Simulation summary

SevenNet-l3i5 (machine-learned potential) run on trigonal CdMg2PAs in P3m1, +1.2% (0001) biaxial strain finished: energy difference ΔE with respect to the unstrained lattice = 2.010 meV/atom, avg. in-plane stress (+ = tension) = 1.232 GPa
DFT-PBE run on rhombohedral lithium metathioborate in R3m (remark: without LO-TO splitting) finished: highest optical phonon frequency at Γ = 928 cm⁻¹